Simulation summary

single Cu adatom on Cu(111) with 25% of the surface-layer atoms replaced by Ag; transition-state theory on RPBE with r²SCAN+rVV10's prefactor (remark: not checked against measurements; the added element's arrangement is assumed; the prefactor is assumed, and may be tenfold off); rate per path of exchange with a surface atom (25 °C) 0.0058 s⁻¹; rate per path of exchange with a surface atom (100 °C) 5.4 s⁻¹; rate per path of exchange with a surface atom (250 °C) 13000 s⁻¹; rate per path of exchange with a surface atom (400 °C) 1e+06 s⁻¹